According to r2SCAN+rVV10, a shorted capacitor of polar (Pca21) Hf0.5Zr0.5O2 (001) between Mo(110) electrodes (8 cation planes thick, ordered alloy, bcc Mo strained to fit the film, abrupt single-domain model, polarization counted from cubic fluorite, with 1/2 O removed for each outermost cation at its top interface, polarized toward the top interface, at the interface that the polarization points toward) (remark: not checked against measurements; the film reconstructed here) has an areal density of contacts from the film's Hf to the electrode's Mo of 13.9 per nm², a shortest length of contacts from the film's Hf to the electrode's Mo of 2.85 Å and a mean length of contacts from the film's Hf to the electrode's Mo of 3.19 Å.